r2SCAN meta-GGA run on Sr2MgGa2 [C2/m, monoclinic] finished: mean Bader charge (Sr) = 1.27 e, mean Bader charge (Mg) = 1.16 e, mean Bader charge (Ga) = -1.85 e
r2SCAN shifted to the HSE06 gap run on Li2CaTiO4 [I-42m, tetragonal] finished: onset of direct absorption at 1 per μm = 6.46 eV, calculated onset above band gap = 0.21 eV, onset of direct absorption at 10 per μm = 6.70 eV, direct absorption at 589 nm = 0.00 per μm, efficiency of an ideal solar cell 0.5 μm thick by direct absorption = 0.0 %
r2SCAN meta-GGA run on V5Mo2Cr2 [P-1, triclinic] finished: largest spin moment within a sphere = 1.52 μB
r2SCAN shifted to the HSE06 gap run on EuAg2SnS4 [I222, orthorhombic] finished: refractive index at long wavelengths = 2.60, electronic permittivity = 6.76, refractive index at 589 nm = 2.68, birefringence at long wavelengths = 0.196, birefringence at 589 nm = 0.214, onset of direct absorption at 1 per μm = 1.60 eV
r2SCAN meta-GGA run on Ba2H3F [Pmc21] finished: volume = 18 Å³/atom
r2SCAN meta-GGA run on Zr2Fe3Ga4 [Fmmm, orthorhombic] finished: elastic constant (C11) = 239 GPa, elastic constant (C12) = 98.0 GPa, elastic constant (C13) = 40.0 GPa, elastic constant (C22) = 231 GPa, elastic constant (C23) = 72.1 GPa, elastic constant (C33) = 296 GPa
r2SCAN+rVV10 run on CuAsO4 [C2/m, monoclinic] finished: gap slope with pressure = -15.6 meV/GPa, calculated gap slope with log volume = 0.76 eV, calculated least direct gap slope with log volume = 0.80 eV, hydrostatic bulk modulus = 48.4 GPa
r2SCAN meta-GGA run on MoCr4Al [F-43m] finished: mean Bader basin volume (Mo) = 17.0 Å³, mean Bader basin volume (Cr) = 12.5 Å³, mean Bader basin volume (Al) = 8.9 Å³